First-principles data

crystal & symmetry & case & method & remark & result \\
\hline
Rh(111) (clean surface) & - & F atom (bonded to Ta; one of 3 alike) of intact adsorbed TaF5, adsorbate coverage of 1.01 per nm² & RPBE ΔSCF on r2SCAN+rVV10 geometries & its lab check passed, but had no case like this & core-level F 1s binding energy (from the Fermi level, calibrated to one measured line) 684.34 eV \\
atomic O adsorbed on α-cristobalite SiO2(101) with 4.9 OCH3 per nm² & - & coverage 0.61 per nm², reacted: OH (with H from the surface, on C) & r2SCAN+rVV10 & - & net Bader charge on the adsorbate's original atoms -1.18 e; vacuum level shift on adsorption 0.28 eV; magnitude of the adsorbate's Hirshfeld spin moment 0.00 μB \\
InGaZnO4 (amorphous, quench rate = 270 K/ps) & - & In atom (neighbours O at 2.06, 2.15, 2.20, 2.37 and 2.37 Å; nearest metal Ga at 3.30 Å; 4.27 Å from the defect) at an O vacancy (charge +1; the missing O was bonded to 1 In and 2 Zn; nearest metals Zn at 1.9 Å, Zn at 2.0 Å, In at 2.7 Å, Ga at 3.6 Å and Zn at 3.6 Å) & HSE06 on r2SCAN geometries & a learned potential made the glass; this form is never the stable one in HSE06 & net s spin on the atom (in its PAW sphere) 0.002 electrons; net p spin on the atom (in its PAW sphere) 0.001 electrons; net d spin on the atom (in its PAW sphere) 0.000 electrons \\
unsupported 5-cation-layer HfO2 (101) slab cleaved from the tetragonal P42/nmc phase & - & orientation given for a 3.6 × 3.6 × 5.2 Å bulk cell, top and bottom each with 1 × (O exchanged for 2 F) per 45 Å² & r2SCAN+rVV10 & not checked against measurements; it may have no barrier to the lower form; only metastable; the k-mesh can miss a band edge & ionisation energy (mean of both faces) 8.25 eV; electron affinity (mean of both faces) 3.21 eV; calculated band gap (counting any surface states) 5.04 eV \\
gaseous SiH2(NHtBu)2 & - & name: bis(tert-butylamino)silane (BTBAS) & ωB97X-D3(BJ) & - & Hirshfeld charge on the Si atom 0.36 e; Hirshfeld charge on each lone H on the central Si -0.09 e; Hirshfeld charge on each tert-butylamido ligand -0.09 e \\
gas-phase reaction Al(CH3CH(CH2)CH3)2(acac) → Al(CH3CH(CH2)CH3)(acac) + CH3CH(CH2)CH3 & - & acac: acetylacetonate & optB88-vdW//PBE0-D3(BJ) & not checked against measurements & reaction enthalpy at 298 K 301.5 kJ/mol \\
ZnI adsorbed on Mo(110) & - & - & rev-vdW-DF2 & this method missed its lab check; a bond is so stretched that an adsorbate may be little more than its pieces & formation energy (against Zn(s), HI(g) and H2(g)) -2.78 eV \\
In-Zn-O in the amorphous phase (In:Zn at. ratio 1:1) & - & O atom (neighbours In at 2.01 Å (which has 5 O), Zn at 2.08 Å (4 O), In at 2.12 Å (6 O), In at 2.38 Å (6 O)), pristine structure from quench run 2 & r2SCAN meta-GGA & not checked against measurements; a learned potential made the glass & initial-state O 1s binding-energy shift (relative to its element's mean in the defect-free film) -0.21 eV \\
reaction Al(C2H5)3* → Al(C2H5)2* + C2H5* on Al/Ni-terminated NiAl(110) precovered with 5.3 C2H5 per nm² & - & simulation cell of 0.94 nm² in the surface plane & harmonic transition-state theory on rev-vdW-DF2 & this method missed its lab check on clean surfaces' barriers; the layer rearranges into a lower form than its reference; an adsorbed state may be short-lived; counts from the reactant's rearranged layer; the top may be too high, as its layer is in a higher form than the reactant's; may be too fast, as any rise to the separated fragments isn't counted & log10 of the forward rate constant in s⁻¹ (200 °C) -10.0; log10 of the forward rate constant in s⁻¹ (300 °C) -6.7; log10 of the forward rate constant in s⁻¹ (400 °C) -4.3 \\
beta-Si3N4 & P63/m & interstitial Ir, net spin 0 μB at charge -1 and 1 μB at charge -2 & r2SCAN meta-GGA & one charge is never the lowest (negative U); such energies were too low in their lab check & vertical photoionization energy (electron release from charge -2) 2.36 eV; vertical emission energy if radiative (hole capture at charge -2) 2.63 eV \\
amorphous In-Ga-Zn-O (In:Ga:Zn = 4:1:1) & - & O atom (bonded to 3 In at 2.03 to 2.12 Å), pristine structure from quench run 4 & HSE06 on r2SCAN geometries & such values missed their lab check; a learned potential made the glass & quadrupole coupling C_Q of ¹⁷O 4.54 MHz \\
INT2 for Si–Ge bond cleavage in SiH2F-GeH3 (SiGe cluster model) by aqueous HF2⁻ & - & 3 further explicit waters, etchant at 1 mol/L, associative path; at this point: with the bond broken and a new group on the center & ωB97M-V/SMD//B3LYP-D4 & - & Si-Ge Wiberg bond order (bond to the leaving group) 0.06; intrinsic atomic orbital charge on the central Si 1.48 e; intrinsic atomic orbital charge on the leaving Ge -0.38 e \\
(benzene)(1,3-cyclohexadiene)ruthenium adsorbed on Si(100)-(2×1), with one H on each dimer atom & - & intact molecule, surface coverage 0.85 nm^-2 & r2SCAN+rVV10 & not checked against measurements & adsorption energy (negative if bound) -0.58 eV \\
short-circuited thin-film capacitor of (001)-oriented P4mm KNbO3 contacted by the SrO planes of two SrMoO3(001) electrodes & - & t_FE = 17 cation layers, NbO2-terminated, cubic perovskite SrMoO3 strained to the FE lattice, sharp interfaces, single domain & LDA on r2SCAN+rVV10 geometries & the same calculation in r2SCAN+rVV10 missed its lab check; sensitive to the k-mesh; carriers spilled into the film in r2SCAN+rVV10, so barriers and fields reflect a pinned band edge, not the interface; rough, as the potential in the film isn't linear; includes any change in the interface's bonding & change in the electron barrier on polarization switching (pointing away from the electrode minus toward it) 0.01 eV \\
gaseous TaCl4(OEt) & - & name: tetrachloro(ethoxo)tantalum & ωB97M-V//ωB97X-D3(BJ) & - & Cl 3p share of the orbital emptied by vertical ionization 99 %; root-mean-square radius of the orbital emptied by vertical ionization 2.4 Å \\
wurtzite Al0.83Sc0.17N doped with 4.17% Y on the cation sites & - & relaxed lattice parameters and positions (zero stress), one Al38Sc8Y2N48 SQS, no configurational averaging & r2SCAN+rVV10 & - & effective coordination number of Al 4.0; mean bond length of Al 1.903 Å; effective coordination number of Y 4.0; mean bond length of Y 2.187 Å; effective coordination number of Sc 3.9; mean bond length of Sc 2.067 Å \\
amorphous HfO2/amorphous Al2O3 heterostructure & - & O atom (bonded to 3 Hf at 2.05 to 2.14 Å; 3.8 Å from the defect's centre; 4.1 Å into the amorphous HfO2 from the interface) at interstitial H (charge -1; 4.2 Å into the amorphous HfO2 from the interface) in a stack & PBEsol ΔSCF on HSE06 geometries & atoms' shifts narrowly missed their lab check; one small model of the interface; includes a wider rearrangement of the stack & core-level O 1s binding-energy shift (relative to the same atom without the defect) -0.01 eV; initial-state part of the O 1s shift (relative to the same atom without the defect) -0.03 eV; final-state (screening) part of the O 1s shift (relative to the same atom without the defect) 0.02 eV \\
2-atom Ni cluster on hydroxylated α-Al2O3(0001), with 15.3 bridging OH per nm² & - & minimum-energy configuration found, non-reacted with the surface & r2SCAN+rVV10 & this method missed its lab check & binding energy per atom against isolated adatoms (positive if bound) 0.85 eV; energy to detach one atom as an isolated adatom 1.69 eV; energy per atom relative to the bulk metal 2.79 eV; binding energy per atom against free atoms (positive if bound) 2.06 eV \\
AlN & P63mc & ordered alloy with B substituting for 1 of 8 Al atoms, wurtzite-type, uncharged Al7BN8 cell in space group P3m1, [0001] tensile loading with all other stresses relaxed to zero & r2SCAN meta-GGA & past the peak, where the crystal may have given way & strain energy (at 9.1% tensile strain) 86.9 meV/atom \\
pair of neutral Na and Ga atoms in vacuum & - & lowest-energy spin-unrestricted solution found & scalar-relativistic r2SCAN & - & expectation value of S² (1.6 Å apart) 2.01; expectation value of S² (1.8 Å apart) 2.01; expectation value of S² (2 Å apart) 2.01; expectation value of S² (2.2 Å apart) 2.01; expectation value of S² (2.4 Å apart) 2.01; expectation value of S² (2.6 Å apart) 2.01 \\
HfZrO4 & Pc & Mg on Hf's site next to interstitial H, polar orthorhombic phase, Hf and Zr in alternate (001) planes, charge -1, C1 symmetry & r2SCAN meta-GGA & - & bond length H-O (at the defect) 0.970 Å; distance H···O (to the nearest acceptor that the defect's H faces) 2.075 Å; net spin moment 0 μB \\
cubic AlRh & Pm-3m & Mo substituting for Rh at the (110) antiphase boundary, R = 1/2[1-11], after in-plane sliding away from the ideal structure & PBEsol on r2SCAN geometries & not checked against measurements; the reference site may not be converged; the guest's magnetic state differs between sites; this method finds another magnetic state & segregation energy (on the site nearest the fault plane, negative if bound) 0.362 eV; segregation energy (on the lowest site near the fault, negative if bound) 0.350 eV \\
bare Ir(111) & - & C atom (bonded to 2 H and 2 C) of intact adsorbed CpH, coverage 0.98 per nm² & r2SCAN ΔSCF on r2SCAN+rVV10 geometries & not checked against measurements & core-level C 1s binding-energy shift (relative to C bonded to 2 H and 2 C in gaseous CpH, after adding the adsorbate-free surface's work function) -1.39 eV; initial-state part of the C 1s shift (relative to C bonded to 2 H and 2 C in gaseous CpH, after adding the adsorbate-free surface's work function) 1.25 eV; final-state (screening) part of the C 1s shift (relative to C bonded to 2 H and 2 C in gaseous CpH, after adding the adsorbate-free surface's work function) -2.64 eV \\
gas-phase reaction InCl2(NiPr2) → InCl2(NHiPr) + propene & - & - & transition-state theory on CCSD(T)//PBE0-D3(BJ) & not checked against measurements & log10 of the high-pressure rate constant in s⁻¹ (200 °C) -16.2; log10 of the high-pressure rate constant in s⁻¹ (300 °C) -11.0; log10 of the high-pressure rate constant in s⁻¹ (400 °C) -7.4 \\
near-interfacial (V_O + H) defect in the a-Al2O3/bixbyite In2O3(001) heterostructure & - & depth into In2O3 (bixbyite) from interface 1: 2.4 Å & r2SCAN meta-GGA & one site in one model; the passivant doesn't stay bonded at the defect; its depth differs with its charge; not checked against measurements & passivation reaction energy (negative if exothermic) exchanging atoms with H2 molecules (Fermi level at mid-gap of bixbyite In2O3) -1.09 eV \\
2×1 dimer-reconstructed (100) face of Si0.5Ge0.5, with one Cl bonded to each dimer atom, once it has adsorbed 19.6 × 10¹⁴ O cm⁻² & - & lateral cell area of 1.23 nm² & RPBE//r2SCAN+rVV10 & a rebuilt layer, which a real surface needn't reach; one random arrangement of the alloy; r2SCAN+rVV10 missed its lab check on level shifts & shift of the vacuum level from the unmodified surface (against the potential deep in the slab) -0.45 eV \\
gas-phase dissociative electron attachment e⁻ + SeEtF → SeF + C2H5⁻ & - & - & r2SCAN-D4//ωB97X-D3(BJ) & not checked against measurements & thermochemical threshold energy at 0 K 2.96 eV \\
MoOCl4* + H* → MoOCl3* + HCl* on the Si-terminated (10-11) surface of hexagonal MoSi2 & - & - & harmonic transition-state theory on r2SCAN+rVV10//rev-vdW-DF2 & the same calculation in rev-vdW-DF2 missed its lab check on barriers; only an estimate, as no saddle converged & log10 of the forward rate constant in s⁻¹ (200 °C, per site at unit coverages) -9.3; log10 of the forward rate constant in s⁻¹ (300 °C, per site at unit coverages) -5.2; log10 of the forward rate constant in s⁻¹ (400 °C, per site at unit coverages) -2.4; log10 of the backward rate constant in s⁻¹ (300 °C, per site at unit coverages) 2.0 \\
γ-TiAl(110) (Al-terminated) with an atomic F adlayer & - & simulation cell of 1.37 nm² in the surface plane & RPBE//rev-vdW-DF2 & not checked against measurements; lies above a mixture of thinner and denser layers in rev-vdW-DF2 & mean formation energy per adsorbate (4.4 per nm², against F2(g)) -4.02 eV \\
Si32P4O74 supercell representing PSG with Si/P = 8 & - & reaction Si-O + HBr → Si-Br + H-O of one molecule with one Si-O bond, one representative site, d(Si–O) = 1.61 Å, ∠Si–O–Si = 162°, attacked Si bound to 4 O, leaving O to 2 Si & PBE0-D3(BJ) on r2SCAN+rVV10 geometries & barely checked against measurements; the glass is a bond-switching model; probably about 0.2 eV too low, to judge by coupled cluster on molecules; the attacked bond doesn't fully break & transition-state energy (relative to the free gas and the empty glass) 1.76 eV; activation barrier (from the molecule's lowest state beside the bond) 2.15 eV \\
rutile SnO2 & P42/mnm & Fe on Sn's site, charge +1, spin 3/2, about D2h symmetry, nucleus: O with 1 Fe at 1.90 Å and 2 Sn at 2.12 to 2.15 Å, 1.9 Å from the atom with the most spin, mean of 4 alike & HSE06 hybrid DFT & the ground state is unsure & isotropic ¹⁷O hyperfine coupling a -5.71 MHz; axial ¹⁷O hyperfine coupling b (A∥ = a + 2b) 6.36 MHz; quadrupole coupling eQVzz/h of ¹⁷O 7.66 MHz; field-gradient asymmetry η 0.89; net spin on the atom (in its Voronoi cell) -0.012 electrons; net s spin on the atom (in its PAW sphere) 0.001 electrons \\
C at the Σ13 (31-40)[0001] symmetric tilt grain boundary in hcp Ru & - & most stable site, one solute atom per 0.83 nm² & r2SCAN meta-GGA & - & shortest C-Ru distance from the solute 1.99 Å; Bader charge of the C solute -0.79 e; Voronoi volume of the C solute 9.7 Å³ \\